crystal; case; theory; remark; core-level Al 2p3/2 binding-energy shift (relative to the substrate's own line) [eV]
clean α-Al2O3(0001) surface; "surface Al atom (bonded to 3 O, and to F of the adsorbate; 0.4 Å above the adsorbate-free surface's top heavy atom) beside intact adsorbed SiF4, adsorption density 0.73 nm⁻²"; HSE06 ΔSCF on r2SCAN+rVV10 geometries; "its lab check passed, but had no case like this; partly dissociated, with a bond stretched by over 18%; a bond of the surface opens"; 0.86